First-principles data

Q: What does derived from r2SCAN and from AFQMC on cohesion (with the RPA's size correction) give for CaCN2 (calcium carbodiimide) (R-3m)?
A: The E_coh/V (AFQMC) is 0.394 eV/Å³.

Q: What does derived from r2SCAN and from AFQMC on cohesion (with the RPA's size correction) give for CaBe2B2O6 (P1)?
A: The E_coh/V (AFQMC) is 0.747 eV/Å³.

Task: estimate the derived from r2SCAN and from AFQMC on cohesion (with the RPA's size correction) result for clinocervantite (antimony(III,V) oxide).
Answer: E_coh/V (AFQMC) 0.330 eV/Å³

Q: What does derived from r2SCAN and from AFQMC on cohesion (with the RPA's size correction) give for cristobalite-type BAsO4 (I-4)?
A: The E_coh/V (AFQMC) is 0.458 eV/Å³.

Q: What does derived from r2SCAN and from AFQMC on cohesion (with the RPA's size correction) give for Li2CN2 (lithium carbodiimide) (I4/mmm)?
A: The E_coh/V (AFQMC) is 0.415 eV/Å³.

Q: What does derived from r2SCAN and from AFQMC on cohesion (with the RPA's size correction) give for BN (boron nitride) (F-43m)?
A: The E_coh/V (AFQMC) is 1.155 eV/Å³.

Q: What does derived from r2SCAN and from AFQMC on cohesion (with the RPA's size correction) give for CuBS2 (I-42d)?
A: The E_coh/V (AFQMC) is 0.315 eV/Å³.

Q: What does derived from r2SCAN and from AFQMC on cohesion (with the RPA's size correction) give for AlN (aluminium nitride)?
A: The E_coh/V (AFQMC) is 0.562 eV/Å³.